{"compound": "F₆PbW", "space_group": "Fm-3m", "method": "LDA", "lowest Γ-point phonon frequency excluding acoustic modes (imaginary reported as negative) [cm^-1]": -48.50}
{"compound": "Ge₂O₆Ti", "space_group": "P-31m", "method": "r2SCAN+D3(BJ)", "lowest Γ-point phonon frequency excluding acoustic modes (imaginary reported as negative) [cm^-1]": 165.6, "average high-frequency dielectric constant": 5.285, "n_avg (long-wavelength limit, mean over directions)": 2.299, "linear birefringence (e-ray index minus o-ray index)": 0.078}
{"compound": "SrSF", "space_group": "C2/m", "method": "HSEsol+SOC", "lowest Γ-point phonon frequency excluding acoustic modes (imaginary reported as negative) [cm^-1]": 97.59}
{"compound": "Pt₂SrZr₂", "space_group": "I4/mmm", "method": "GGA-PBEsol", "lowest Γ-point phonon frequency excluding acoustic modes (imaginary reported as negative) [cm^-1]": 97.63, "basal-plane resistivity due to electron-phonon scattering at 300 K [μΩ cm]": 17.48, "phonon resistivity ρ_ph parallel to c at T = 300 K [μΩ cm]": 27.74, "electron-phonon coupling constant λ": 0.226, "electron mean free path λ (300 K) [nm]": 10.62}